CsPtGa4Si2 (P4/mmm) / r2SCAN / incompressibility: 39 GPa
MgMoN₂ (R3m) / r2SCAN / incompressibility: 263 GPa
KMo₂SbSe (P-6m2) / r²SCAN+rVV10 / incompressibility: 28 GPa
HfO₂ (Pa-3) / r2SCAN / incompressibility: 256 GPa [experiment: HfO2 (PbCl2 type, Pnma): bulk modulus = 340 GPa]
SrSi₈As₃ (C2/m) / r2SCAN / incompressibility: 59 GPa
GaSi₂O₄(AsO₄) (P3₂) / r²SCAN+rVV10 / incompressibility: 44 GPa
Co₃GeSi₅ (P3m1) / r2SCAN / incompressibility: 187 GPa
CaNd3Ta2N6 (C2/m) / r2SCAN / incompressibility: 181 GPa
Ac2SbN (P21/m) / r2SCAN / incompressibility: 57 GPa
Ra₂Pa₂O₇ (Fd-3m) / r2SCAN / incompressibility: 116 GPa
LiMg4RhF12 (I41md) / r2SCAN / incompressibility: 96 GPa
KSc₁₇Se₂₅ (Cm) / r2SCAN / incompressibility: 24 GPa
Sr₂CdAs₂ (Cmc2₁) / r²SCAN+rVV10 / incompressibility: 45 GPa
Hg2Al4GeSiAs8 (Pm) / r²SCAN+rVV10 / incompressibility: 73 GPa
MgGa₂Sb₂Te (Imm2) / r²SCAN+rVV10 / incompressibility: 48 GPa
Fe₂Rh₃Al (P-3m1) / r2SCAN / incompressibility: 213 GPa
Na₂SO₃ (P-3) / r2SCAN / incompressibility: 47 GPa
Ti₄WO₁₁ (P2₁/m) / r²SCAN+rVV10 / incompressibility: 126 GPa
PrZnAsO (P4/nmm) / r2SCAN / incompressibility: 77 GPa
Pt₃Ge₂ (Cmcm) / r2SCAN / incompressibility: 188 GPa
TaGa₂Si (Cmmm) / PBEsol / incompressibility: 143 GPa
YbHg2In (Fm-3m) / r²SCAN+rVV10 / incompressibility: 61 GPa
Co₂Ga₄O₉ (C2/m) / r2SCAN / incompressibility: 191 GPa
Ag₈Mn₇ThF₄₈ (P1) / r²SCAN+U / incompressibility: 31 GPa
NiZn₃ (Pm-3m) / r2SCAN / incompressibility: 135 GPa
Rh4Pd2Be5 (Cmmm) / r2SCAN / incompressibility: 198 GPa
RhPdCu₂ZnAl₃ (P4mm) / r2SCAN / incompressibility: 161 GPa
ordered Hf₀.₅Zr₀.₅O₂ (P2/c) / r2SCAN / incompressibility: 190 GPa
Al₄O₂(BO₄)(BO₃) (Cmc2₁) / r2SCAN / incompressibility: 172 GPa
Sm2OS2 (P21/c) / r2SCAN / incompressibility: 93 GPa
V2Si4O13 (C2) / r²SCAN+U / incompressibility: 31 GPa
ZnV₃O₈ (Iba2) / r²SCAN+U / incompressibility: 121 GPa